DFT results

Task: estimate the rev-vdW-DF2 result for the reaction SiBrI* → SiI* + Br* on Si-terminated Mo5Si3(110).
Answer: Br-Si distance in the transition state (breaking bond) 2.74 Å, magnitude of the transition state's imaginary frequency (rigid slab) 95 cm-1, net Bader charge on the adsorbate in the transition state -0.42 e and zero-point correction to the forward barrier -0.01 eV